{"formula": "CH3C(CH3)CHC(CH3)CH3 adsorbed on Ru(0001)", "xc": "rev-vdW-DF2", "remark": "this method missed its lab check; some starts fell apart, so it may be short-lived", "formation energy relative to CH₄(g) and H₂(g) [eV]": 3.79}
{"formula": "N_O in amorphous In-Ga-Zn-O (In:Ga:Zn = 1:1:4)", "case": "at an O site originally bonded to Zn at 1.91 Å, Zn at 1.95 Å, Zn at 1.96 Å, In at 2.18 Å, Fermi level at the conduction band minimum, against ½N2 and ½O2", "xc": "hybrid DFT (HSE06)", "remark": "a learned potential made the glass; not checked against measurements, and a related check on crystals missed; one site in one model", "formation energy at charge +1 [eV]": 6.02, "formation energy at charge -1 [eV]": 4.38}
{"formula": "substitutional fluorine impurity (F_O) in an amorphous oxide of In and Zn in the atomic ratio 1:5", "case": "mean over sites, Fermi level at the conduction band minimum, against ½F2 and ½O2", "xc": "DFT (r2SCAN)", "remark": "a learned potential made the glass; not checked against measurements", "formation energy at charge +1 [eV]": -1.37}
{"formula": "Cu(C₂H₄)* on Cu(111)", "xc": "RPBE//rev-vdW-DF2", "remark": "the same calculation in rev-vdW-DF2 missed its lab check", "formation energy E_f with respect to solid copper and gaseous CH₄ and H₂ [eV]": 2.48}
{"formula": "N_O in amorphous In-Ga-Zn-O (In:Ga:Zn = 2:1:3)", "case": "mean over sites, Fermi level at the conduction band minimum, against ½N2 and ½O2", "xc": "hybrid DFT (HSE06)", "remark": "a learned potential made the glass; not checked against measurements, and a related check on crystals missed; a single hole may be bound too weakly", "formation energy at charge 0 [eV]": 4.72}
{"formula": "Mo(CH3C(CH2)(CH3)N) adsorbed on Mo/N-terminated β-Mo2N(001)", "xc": "r2SCAN+rVV10//rev-vdW-DF2", "remark": "the same calculation in rev-vdW-DF2 missed its lab check", "formation energy relative to Mo(s), CH₄(g), NH₃(g) and H₂(g) [eV]": 4.00}
{"formula": "PH on the Ni/Si-terminated NiSi(010) surface (b < a < c setting)", "xc": "optB88-vdW//rev-vdW-DF2", "remark": "the same calculation in rev-vdW-DF2 missed its lab check", "formation energy relative to PH₃(g) and H₂(g) [eV]": -1.34}
{"formula": "F occupying the oxygen site in a-InGaZnO₄", "case": "mean over 5 sites with 1 In + 1 Ga around the defect's anion, Fermi level at the conduction band minimum, against ½F2 and ½O2", "xc": "hybrid DFT (HSE06)", "remark": "a learned potential made the glass; not checked against measurements; some sites trap no further electrons; some of its traps are shallow in r2SCAN, and may ionise in a larger cell", "formation energy at charge -1 [eV]": 0.45}
{"formula": "(CH₃)₃CN/Mo₃Si(110) (Si-terminated)", "xc": "r2SCAN+rVV10//rev-vdW-DF2", "remark": "the same calculation in rev-vdW-DF2 missed its lab check", "formation energy (gas-phase references: CH₄, NH₃, H₂) [eV]": 2.23}
{"formula": "CH₃O/Al₃Ti(110) (Al-terminated)", "xc": "r2SCAN+rVV10//rev-vdW-DF2", "remark": "the same calculation in rev-vdW-DF2 missed its lab check", "formation energy (gas-phase references: CH₄, H₂O, H₂) [eV]": -0.23}
{"formula": "Ir(cyclo[C(CHCH3)CHCHCHCH])(chd) adsorbed on Ir(111)", "case": "chd: 1,3-cyclohexadiene", "xc": "RPBE//rev-vdW-DF2", "remark": "the same calculation in rev-vdW-DF2 missed its lab check", "formation energy E_f with respect to solid iridium and gaseous CH₄ and H₂ [eV]": 15.38}
{"formula": "Ru(CO)/RuAl(100) (Al-terminated)", "xc": "optB88-vdW//rev-vdW-DF2", "remark": "the same calculation in rev-vdW-DF2 missed its lab check", "formation energy relative to Ru(s), CH₄(g), H₂O(g) and H₂(g) [eV]": 1.77}